r²SCAN run on SrBiFeTiO6 (space group R3) finished: energy of formation = -2.44 eV/atom
r²SCAN run on LiV3O8 (space group P21/m) finished: energy of formation = -2.50 eV/atom
r2SCAN+rVV10 run on rhombohedral LaBi3Te6 (space group R3m) finished: energy of formation = -0.62 eV/atom
r²SCAN run on tetragonal HfTi4Bi4 (space group I4/m), spin-unpolarized finished: energy of formation = -0.22 eV/atom
r²SCAN run on tetragonal CaCdW2O8 (space group I-4) finished: energy of formation = -2.46 eV/atom
r2SCAN+rVV10 run on rhombohedral tricalcium uranate (space group R-3) finished: energy of formation = -3.45 eV/atom; vs measured: Ca3UO6 (phase not stated): formation enthalpy = -3305.4 kJ/mol (298.15 K, solution calorimetry)
r²SCAN run on tetragonal Sr2Cu6As5 (space group I4/mmm) finished: energy of formation = -0.47 eV/atom
r2SCAN+rVV10 run on ZnGaAsS (space group R3m) finished: energy of formation = -0.67 eV/atom
HSE06+D3 run on Nd4O4Se3 (space group Amm2) finished: energy of formation = -2.99 eV/atom
HSE06 run on monoclinic InGaTe3 (space group Cc) finished: energy of formation = -0.43 eV/atom
r2SCAN+rVV10 run on monoclinic Sr2Au3Bi (space group P21/m) finished: energy of formation = -0.75 eV/atom
r2SCAN+rVV10 run on Pd7Se2 (space group P21/c) finished: energy of formation = -0.18 eV/atom
r²SCAN run on Ti3Mn (space group Fm-3m) finished: energy of formation = -0.06 eV/atom
r²SCAN run on monoclinic Ag2ZnSiO4 (space group Pc) finished: energy of formation = -1.60 eV/atom
r2SCAN+rVV10 run on tetragonal CuSnIrS4 (space group P4122) finished: energy of formation = -0.58 eV/atom
r2SCAN+rVV10 run on orthorhombic Rb2HfS4 (space group Pbca) finished: energy of formation = -1.52 eV/atom